{"formula": "Cu2PtBr6", "sg": "R-3", "xc": "r2SCAN+rVV10", "ΔHf [eV atom⁻¹]": -0.37}
{"formula": "TiTc2Si6", "sg": "I4/mmm", "xc": "r²SCAN", "atomic volume [Å3/atom]": 13.1}